DFT results

| Compound | System | Theory | Remark | ¹⁷O quadrupole coupling C_Q (eQV_zz/h) [MHz] |
|---|---|---|---|---|
| amorphous multicomponent oxide with In, Ga and Zn cations in a mole ratio of 2:1:3 | O atom (bonded to 3 In and 1 Zn; 3.86 Å from the defect) at an O vacancy (charge 0; the missing O was bonded to 2 In and 2 Zn; nearest metals In at 1.3 Å, Zn at 2.1 Å, In at 2.4 Å, Zn at 3.1 Å and Zn at 3.1 Å) | HSE06 on r²SCAN geometries | such values missed their lab check; a learned potential made the glass | 3.69 |
| amorphous multicomponent oxide with In, Ga and Zn cations in a mole ratio of 3:1:1 | O atom (bonded to 2 In and 1 Ga; 3.18 Å from the defect) at an O vacancy holding one H (charge -1; as H on metal; the missing O was bonded to 2 In and 2 Zn; nearest metals Zn at 1.8 Å, Zn at 1.9 Å, In at 2.1 Å, In at 2.6 Å and Zn at 3.7 Å) | HSE06 on r²SCAN geometries | such values missed their lab check; a learned potential made the glass; it may ionize in a larger cell; metals trap two of the electrons, and in HSE06 such forms are almost never as stable as charge +1 | 5.14 |